Calculated properties

C6H15Cu6NS5 (P-1) by r²SCAN+rVV10 => EFG Vzz (N) -5.85 ×10²¹ V/m², EFG asymmetry parameter η at the N site 0.13, N quadrupolar coupling constant CQ (absolute value) 2.89 MHz, N NQR frequency ν_NQR (highest line) 2.26 MHz